First-principles data

Q: What does r2SCAN+rVV10 give for a Cl atom (in BCl2; bonded to B; one of 2 alike) of reacted BCl3 (split into CH3BCl2 (with CH3 from the slab, with no bond to the surface) and Cl (on Si)) on α-cristobalite SiO2(101) with 2.4 OSiMe3 and 2.4 OH per nm² (coverage 0.61 per nm²) (remark: one of several forms of this termination; other products may be lower)?
A: The d(Cl–B) is 1.76 Å and the height above the topmost non-hydrogen atom of the adsorbate-free surface is 1.4 Å.

Q: What does r2SCAN+rVV10 give for a Cl atom (bonded to B; accepting an H bond from O) of intact adsorbed BCl3 on hydroxylated monoclinic HfO$_2$ ($\bar{1}$11) facet with 2.3 terminal OH and 2.3 μ-OH groups per nm² (adsorption density 0.76 nm⁻²) (remark: a bond of the surface opens)?
A: The d(Cl–B) is 1.83 Å, the H···A hydrogen-bond length (accepted from O) is 2.59 Å and the height above the topmost non-hydrogen atom of the adsorbate-free surface is 2.0 Å.

Task: estimate the r2SCAN+rVV10 result for a Cl atom (in BCl2; bonded to B) of reacted BCl3 (split into BCl2 (on Co and Si) and Cl (on Co and Si)) on clean Si-Co-Si trilayer-terminated CoSi$_2$(111) (adsorption density 0.91 nm⁻²) (remark: other products may be lower).
Answer: d(Cl–B) 1.78 Å and height above the topmost non-hydrogen atom of the adsorbate-free surface 2.7 Å